(110) Fe3CoPtNi surface [P4mm], d_slab = 5.6 Å by PET-OMat-S (machine-learned potential) → surface energy per unit area 2.2 J/m²
SrMg2Pt [R3m], (11-20) surface, 11.5 Å film by hybrid DFT (HSE06) (remark: doubtful: it includes the strain energy of another functional's geometry) → surface energy per unit area 0.7 J/m²
Cu8Sn [I4/mmm], (001) surface, 7.4 Å film by PET-OMAD-S (machine-learned potential) → surface energy per unit area 1.5 J/m²
(110) TaRuAu surface [I4mm], d_slab = 11.7 Å by DFT (r2SCAN) → surface energy per unit area 2.1 J/m²
(010) V3B4 surface [Immm], d_slab = 7.5 Å by DFT (LDA) (remark: doubtful: it includes the strain energy of another functional's geometry) → surface energy per unit area 4.6 J/m²
YNbAsO [P4/nmm], (100) surface, 5.9 Å film by DFT (r2SCAN) → surface energy per unit area 1.7 J/m²
(100) Ti6C2N surface [P42/mnm], d_slab = 5.0 Å by DFT (r2SCAN) → surface energy per unit area 2.8 J/m²
(010) IrRhAl4 surface [C2/m], d_slab = 3.6 Å by vdW-DF3-opt2 (remark: doubtful: it includes the strain energy of another functional's geometry) → surface energy per unit area 1.9 J/m²